ordered Cd0.25Zn0.75Se0.5Te0.5 [#6], +1.2% isotropic strain within the (001) plane by HSE06@PBE → computed band gap 1.36 eV